Si, zinc-arsenic pair (Zn_Si–As_Si), charge +1, spin 1, about C3v symmetry, nucleus: Si with 4 Si at 2.33 to 2.36 Å, 3.86 Å from the atom with the most spin, mean of 3 alike by HSE06 (remark: the ground state is unsure; probably depends on the cell's size) → atomic spin population (Voronoi partitioning) 0.012 electrons, site-projected net spin of s character (PAW sphere) -0.001 electrons, spin-up minus spin-down p occupation in the atom's PAW sphere 0.003 electrons, d-orbital spin population in the atom's PAW sphere 0.002 electrons